Computed values

r²SCAN run on InPt2Y2 in P4/mbm (remark: doubtful) finished: DOS near EF (about ±0.2 eV) = 0.497 states/eV per atom
r²SCAN run on Cu4Rh3 in I4/mmm, (110) surface, 7.5 Å thick layer finished: DOS near EF (about ±0.2 eV) = 1.283 states/eV per atom
r²SCAN run on Ga2Ir3La3 in Cmcm, (110) surface, 7.8 Å thick layer finished: DOS near EF (about ±0.2 eV) = 0.619 states/eV per atom
GGA-PBEsol run on Ge2HfZr in Pmc2_1, (010) surface, 16.0 Å thick layer finished: DOS near EF (about ±0.2 eV) = 0.637 states/eV per atom
LDA run on FeB in Cmcm, (100) surface, 8.5 Å film finished: DOS near EF (about ±0.2 eV) = 0.881 states/eV per atom, degree of spin polarisation around EF = -57.94 %, largest local magnetic moment (spin contribution) = 1.857 μB
GGA-PBEsol run on CuFePt in Imm2, (110) surface, 8.6 Å thick layer finished: DOS near EF (about ±0.2 eV) = 0.640 states/eV per atom, degree of spin polarisation around EF = -46.45 %, largest local magnetic moment (spin contribution) = 3.002 μB
r²SCAN run on alpha-iron disilicide, (101) surface, 4.8 Å thick layer finished: DOS near EF (about ±0.2 eV) = 0.417 states/eV per atom
HSE run on HfMgSc2 in R-3m, (10-10) surface, 9.2 Å thick layer finished: DOS near EF (about ±0.2 eV) = 0.855 states/eV per atom
HISS run on Mn2CoZn in P4mm finished: DOS near EF (about ±0.2 eV) = 0.431 states/eV per atom, degree of spin polarisation around EF = -48.66 %, largest local magnetic moment (spin contribution) = 3.772 μB
HSE run on NbRh in Pmma, (110) surface, 3.7 Å thick layer finished: DOS near EF (about ±0.2 eV) = 0.496 states/eV per atom
GGA-PBEsol run on Cu4PdY5 in P4/mmm finished: DOS near EF (about ±0.2 eV) = 0.639 states/eV per atom
r²SCAN+rVV10 run on In2NNi6 in Fm-3m, (111) surface, 8.7 Å thick layer finished: DOS near EF (about ±0.2 eV) = 0.696 states/eV per atom